Computed values

| Compound | Symmetry | Functional | Computed band gap [eV] |
|---|---|---|---|
| MgNiO3 | R-3 | r2SCAN meta-GGA | 1.6 |
| Cs3CoFe3O8 | P1, No. 1 | HSE06 hybrid DFT | 2.7 |